Formula	Case	Method	Remark	Result
amorphous InGaZnO4 (cooled at 3 K/ps)	Ga atom (bonded to 5 O at 1.86 to 2.29 Å), defect-free, quenched sample 1	LAK on r²SCAN geometries	such values missed their lab check; a learned potential made the glass	⁷¹Ga quadrupolar coupling constant C_Q 13.9 MHz
amorphous SiO2 with 4.1 OH per nm², carrying the product of O-H* + Mo(cht)(CO)3 → O-Mo(CO)3(cht·H)*	reaction Mo(CO)3(cht·H)* + H2 → MoH(CO)3(cht·H)* + H* (with that H on an atom that held the fragment), lateral cell area: 1.45 nm²	ωB97M-V//r²SCAN+rVV10	not checked against measurements; a product has no bond to the surface, and might desorb; one patch of a glass that a learned potential made; other bonds change too; the reference surface relaxed to a lower form; the slab has a lower form	adsorbed-product state energy with respect to the isolated reactants 0.06 eV
bare Ru(0001)	reaction RuO4 → RuO3* + O* at a full inhibitor layer of CF3COOH (bound by CF3COOH → C2O2F3* + ½ H2; 6.3 per nm²), less one molecule per cell,, 1.57 nm² cell	optB88-vdW//r²SCAN+rVV10	not checked against measurements; the inhibitors move aside, over an unknown barrier	adsorbed-product state energy with respect to the isolated reactants -4.18 eV
OH-terminated amorphous HfO2 (6.7 OH nm⁻²)	reaction Hf(NMe2)4 → HfC8H24N4(H)* (in which the surface's O-H bond parts, with what it took from the surface in brackets; Hf(NMe2)4 = tetrakis(dimethylamido)hafnium) at a full inhibitor layer of (diethylamino)trimethylsilane (bound by SiMe3(NEt2) + H* → SiC3H9* + C4H11N; 2.5 per nm²), less one molecule per cell,, lateral cell area: 1.19 nm²	r²SCAN+rVV10	one patch of a glass that a learned potential made	qB(reacting O, TS) from Bader charge analysis -1.32 e; qB(reacting H, TS) from Bader charge analysis 0.58 e; qB(reacting N, TS) from Bader charge analysis -1.24 e
otherwise H-terminated Si(110)	reaction SiF4(g) → SiF3* + F* (dissociative adsorption) at two bonded surface atoms (bare Si and bare Si), periodic cell with a 1.25 nm² cross section	rev-vdW-DF2//r²SCAN+rVV10	r2SCAN+rVV10 missed its lab check on barriers	ΔE‡ relative to the adsorbed reactants 0.45 eV; TS energy relative to isolated reactants 0.22 eV; reverse activation energy 2.02 eV; overall reaction barrier, taken as the largest uphill energy difference from any earlier to any later state 0.45 eV
Mo(110) with one threefold-site O atom per two top-layer Mo atoms (2×1 periodicity)	surface Mo atom (bonded to O and 10 Mo, and to N of the adsorbate; 1.0 Å below the adsorbate-free surface's top heavy atom; one of 2 alike) beside intact adsorbed ZrCp(NMe2)3, surface concentration Γ = 0.89 nm⁻²	PBEsol ΔSCF on r²SCAN+rVV10 geometries	its lab check passed, but had no case like this; at best metastable, as a reacted form is lower	binding energy of the Mo 3d5/2 photoemission line (zero at the Fermi level, calibrated using one measured line) 227.99 eV; Mo 3d5/2 relative binding energy (substrate line set to zero) 0.10 eV